DFT-r2SCAN predicts that the neutral point defect Vac$_\text{Zr}$ in ZrVF$_6$ (I4/mmm, No. 139) (cell size N$_{atoms}$ = 32) (remark: doubtful: the moment doesn't fit the electron count, so bands are partly filled on this k-mesh) has a cell spin magnetic moment of 1.417 μ_B and a maximum local spin moment of 2.135 μ_B. DFT-r2SCAN predicts that Mn substituting for Ta in M'-YTaO4 (P2/c) (1 in 4) has a cell spin magnetic moment of 2 μ_B and a maximum local spin moment of 1.789 μ_B. DFT-r2SCAN predicts that Er substituting for Y in YSnF7 (P21) (1 in 4) has a cell spin magnetic moment of 3 μ_B and a maximum local spin moment of 2.935 μ_B. DFT-r2SCAN gives a neutral Zn vacancy (site 1 of 2) in Cd3Zn2SSe4 (Cm) (30-atom cell) (remark: doubtful: the moment doesn't fit the electron count, so bands are partly filled on this k-mesh) a cell spin magnetic moment of 1.006 μ_B and a maximum local spin moment of 0.163 μ_B. r²SCAN+rVV10 gives Se substituting for I (site 2 of 4) in MoI3 (Pmmn) (1 in 24) a cell spin magnetic moment of 1 μ_B. DFT-r2SCAN gives the point defect Sc$_\text{Ca}$ (9-fold site) in Ca$_3$Mg$_2$Cu$_2$As$_4$ (P$\bar{3}$m1, No. 164) (site fraction 1/9) (remark: doubtful: the moment doesn't fit the electron count, so bands are partly filled on this k-mesh) a cell spin magnetic moment of 0.625 μ_B and a maximum local spin moment of 0.313 μ_B. DFT-HSE06 gives the point defect N$_\text{O}$ (site 1 of 3) in Mg$_3$MnO$_4$ (Pmmm, No. 47) (site fraction 1/16) (remark: doubtful) a cell spin magnetic moment of 0.000 μ_B and a maximum local spin moment of 4.515 μ_B. DFT-PBEsol gives the point defect Ru$_\text{Lu}$ in M-type LuTaO$_4$ (site fraction 1/4) a cell spin magnetic moment of 1 μ_B and a maximum local spin moment of 0.685 μ_B. DFT (LDA) predicts that a neutral O vacancy (next to 1 Fe) in ScBiFe2O6 (Amm2) (30-atom cell) (remark: not the ground state) has a cell spin magnetic moment of 28 μ_B and a maximum local spin moment of 3.837 μ_B. DFT-PBEsol predicts that the neutral point defect V$_\text{Al}$ in Al$_2$SnO$_5$ (Cmcm, No. 63) (cell size N$_{atoms}$ = 48) has a cell spin magnetic moment of 3 μ_B and a maximum local spin moment of 0.608 μ_B. DFT-PBEsol predicts that a neutral As vacancy in CrAs2 (Pnn2) (36-atom cell) (remark: doubtful: the moment doesn't fit the electron count, so bands are partly filled on this k-mesh) has a cell spin magnetic moment of 0.852 μ_B and a maximum local spin moment of 2.331 μ_B. DFT-HSE06 gives the neutral point defect V$_\text{In}$ (site 2 of 6) in In$_6$Al$_2$P$_5$As$_3$ (P1, No. 1) (cell size N$_{atoms}$ = 32) (remark: doubtful) a cell spin magnetic moment of 0.500 μ_B and a maximum local spin moment of 0.306 μ_B.